- slab model of the orthorhombic Pca21 ZrO2 (011) surface (free-standing, 8 cation layers), polar axis [001], adsorbates: F⁻ (positive face) and H⁺ (negative face), 1 each per 38 Å²: r²SCAN+rVV10 (remark: not checked against measurements) tensile surface stress along the 5.27 Å in-plane lattice vector (compression negative) -0.14 N/m, surface stress perpendicular to the 5.27 Å cell edge (tensile positive) 3.70 N/m, absolute in-plane shear surface stress parallel to the 5.27 Å cell edge 0.08 N/m